DFT results

We ran r²SCAN+rVV10 on the etch step *Cu + *OH + HCl(g) → *Cu-Cl + H2O(g) (HCl turning OH into H2O; once the site has reacted with 1 HCl) on bare (111)-oriented Cu₂O substrate (1.24 nm² cell) (remark: not checked against measurements; a barrierless path may exist; a higher saddle may lie on the way; other bonds change too; the saddle covers only a later part of the step; the surface is metastable, as it has a lower form) and found that its activation barrier (from the adsorbed state) is 0.01 eV, its transition-state energy (relative to the separated reactants) is -0.46 eV and its overall barrier (largest rise from any state to a later one, desorption included) is 0.37 eV.
We ran rev-vdW-DF2//r²SCAN+rVV10 on the reaction O-Hf(NEtMe)3* + AcOH → O-Hf(NEtMe)2(OAc)* + HNEtMe (co-reactant's ligand exchange; following O-H* + Hf(NEtMe)4 → O-Hf(NEtMe)3* + HNEtMe; the grafted Hf is bonded to one O and one OH of the surface) on SiO₂(101) surface (α-cristobalite) bearing 4.9 OH/nm² as single silanols (1.63 nm² cell) (remark: r2SCAN+rVV10 missed its lab check on barriers; a higher saddle may lie on the way; a lower path may exist; the saddle may be that of another motion) and found that its activation barrier (from the adsorbed state) is 0.78 eV.